DFT results

compound, space group, theory, remark, highest Γ-point phonon frequency [1/cm]
tetragonal Pb3HgO4, "P4/mmm, tetragonal", r²SCAN+rVV10, without LO-TO splitting, 390
trigonal TiSi3C3Sn, "P3m1, trigonal", SevenNet-l3i5 (machine-learned potential), without LO-TO splitting, 811
TiTaMo4, Amm2, PET-OMat-S (machine-learned potential), without LO-TO splitting, 267
La2CoFeO6, P4/mmm, SevenNet-l3i5 (machine-learned potential), without LO-TO splitting, 610